Simulation summary

| Formula | Space group | Theory | Remark | Energy relative to the composition-weighted average of TaGe₂ and TaSi₂ in their I4/mmm forms [meV per atom] |
|---|---|---|---|---|
| ordered TaSi₀.₅Ge₁.₅ | Amm2 | DFT-LDA | doubtful: it includes the strain energy of another functional's geometry | 14.20 |